Calculated properties

According to DFT-PBE, OsK2O2Br4 in I4/mmm has a volume of 29.4 Å³ per atom.
According to DFT-r2SCAN, HfNi4Cu in F-43m has a calculated density of 10.82 g cm⁻³, an energy relative to competing phases of -14 meV/atom, a cohesion energy of 5.16 eV atom⁻¹ and a Fermi-level density of states of 0.59 per eV per atom.
According to HSEsol, FrTaCl6 in C2/c has a ΔHf of -1.71 eV atom⁻¹.
According to DFT-r2SCAN, the orthorhombic TiY2O5(210) surface has an E_vac − E_VBM of 6.58 eV.
At the DFT-HSE06 level, In2AgPSe2 in I-4m2 shows a computed direct band gap of 0.83 eV.
At the DFT (LDA) level, cesium copper bromide (Cs3Cu2Br5) in P21/m shows a computed electronic band gap of 2.07 eV.
At the DFT-r2SCAN level, lithium metagallate in Pna21 shows a modulus of elasticity in shear of 51 GPa and a Young's modulus (Y) of 129 GPa.
At the DFT-r2SCAN level, Sn6Pt4Sb3Te3 in R3 (wavelength: 633, thickness: 10) shows a smallest eigenvalue of the plasma frequency tensor of 1.60 eV, an optical reflectivity at a wavelength of 633 nm of 56 %, a localized surface plasmon resonance quality factor −ε1/ε2 at 633 nm of 0.00, a L* of 79, a colour coordinate a* of 1 and a b* of 1.
At the DFT-r2SCAN level, rubidium nickel oxide (Rb3NiO3) in Amm2 shows a largest atomic magnetic moment of 1.68 Bohr magnetons, a saturation magnetisation μ_0M_s of 0.00 T and an energy gain of the FM state over the most stable alternative spin configuration of -7.4 meV per magnetic atom.
At the r2SCAN+rVV10 level, strontium cadmium arsenide (SrCd2As2) in P-3m1 shows a calculated density of 6.03 g cm⁻³, an energy relative to competing phases of -93 meV/atom and a cohesion energy of 2.93 eV atom⁻¹.
According to DFT-r2SCAN, Ca5CdSn3 intermetallic in P63/mcm has a ΔHf of -0.64 eV atom⁻¹.
According to DFT-r2SCAN, thallium tin sulfide (Tl2SnS3) in Cmc21 has a net magnetic moment μ of 0.00 μB per atom.
At the DFT-r2SCAN level, Cr2TaWO8 in P2 shows a ΔHf of -2.55 eV atom⁻¹.
At the r2SCAN+rVV10 level, Li2Mo3N2S4 in Cm shows a net magnetic moment μ of 0.00 μB per atom.
At the TASK level, CaB2S4 in I-4 shows a computed TASK lowest direct band gap minus fundamental band gap of 0.17 eV.
According to DFT-r2SCAN, Cs4Pb4Sn5 intermetallic in I4mm has a ΔHf of -0.30 eV atom⁻¹.